Simulation summary

amorphous InGaZnO4, In atom (bonded to 5 O; 3.78 Å from the defect) at an O vacancy (charge 0; the missing O was bonded to 1 In and 2 Zn; nearest metals Zn at 1.9 Å, In at 1.9 Å, Zn at 2.3 Å, Ga at 2.8 Å and Ga at 3.0 Å)
functional: HSE06 on r²SCAN geometries
remark: such values missed their lab check, which had only other elements; a learned potential made the glass
¹¹⁵In quadrupole coupling C_Q (eQV_zz/h): 227 MHz